DFT results

We ran DFT-r2SCAN on In2B2P3As in R3m, no. 160 and found that its enthalpy of formation is 0.09 eV/atom.
We ran MACE-MPA-0 (machine-learned potential) on Lu2PtAl3 in R-3m, no. 166 and found that its enthalpy of formation is -0.81 eV/atom.
We ran DFT-HSE06 on GeTi2SiSb2 in P-4m2, no. 115 and found that its enthalpy of formation is -0.49 eV/atom.
We ran DFT-HSE06 on löllingite (FeAs2) and found that its enthalpy of formation is -0.02 eV/atom. In experiments on it, the formation enthalpy is -44 kJ/mol, or -0.152 eV/atom (orthorhombic).
When FeGe3Se2Te2 in Cm is calculated with DFT-PBEsol (remark: not the ground state), the enthalpy of formation is -0.03 eV/atom.
When Ge2BiGaTe5 in Cm, no. 8 is calculated with LAK (remark: doubtful: it includes the strain energy of another functional's geometry), the enthalpy of formation is -0.02 eV/atom.
We ran vdW-DF2 on YCuOTe in P4/nmm, no. 129 and found that its enthalpy of formation is -1.97 eV/atom.
When HfAuCuAl in F-43m, no. 216 is calculated with r2SCAN+SOC, the enthalpy of formation is -0.44 eV/atom.
We ran MS2 on CaRuCdH6 in Cm, no. 8 (remark: doubtful: it includes the strain energy of another functional's geometry) and found that its enthalpy of formation is -0.33 eV/atom.
We ran DFT-HSE06 on C16 FeZr2 and found that its enthalpy of formation is 0.30 eV/atom.
When Mg2TeSe in P4/nmm, no. 129 (2 + 2 superlattice) is calculated with DFT-PBEsol, the enthalpy of formation is -1.01 eV/atom.
When Ga2SeS in P2/m, no. 10 is calculated with DFT-r2SCAN (remark: doubtful: it includes the strain energy of another functional's geometry), the enthalpy of formation is -0.73 eV/atom.
When SrAgPdSi2 in I-4m2, no. 119 is calculated with DFT (LDA), the enthalpy of formation is -0.58 eV/atom.
We ran TM on FrAu3S2 in P-3m1, no. 164 and found that its enthalpy of formation is -0.40 eV/atom.
We ran DFT-PBEsol on Co4GeSi in P4/mmm and found that its enthalpy of formation is -0.08 eV/atom.
We ran DFT-PBEsol on KTiO3 in C2/m and found that its enthalpy of formation is -2.36 eV/atom.
When La2CuGaAl6 in P4mm, no. 99 is calculated with WC, the enthalpy of formation is -0.47 eV/atom.
When Sc2IrSn in P4/mmm is calculated with DFT-HSE06 (remark: doubtful: it includes the strain energy of another functional's geometry), the enthalpy of formation is -0.89 eV/atom.
When CdZnGaAl2 in I4mm, no. 107 is calculated with PET-OMAD-S (machine-learned potential), the enthalpy of formation is 0.08 eV/atom.
When TaPtRhZn in I-4m2 is calculated with DFT-PBEsol, the enthalpy of formation is -0.61 eV/atom.
We ran DFT-r2SCAN on KLiHgS2 in I-4m2, no. 119 and found that its enthalpy of formation is -1.00 eV/atom.
We ran DFT-HSE06 on Co3NiFe4 in Im-3m, no. 229 and found that its enthalpy of formation is -0.38 eV/atom.
When Be2CdZnTe2Se2 in Pmm2, no. 25 is calculated with DFT-r2SCAN, the enthalpy of formation is -0.61 eV/atom.
When Ta2Mo3Ni in R-3m, no. 166 is calculated with mBEEF (remark: doubtful: it includes the strain energy of another functional's geometry), the enthalpy of formation is 0.04 eV/atom.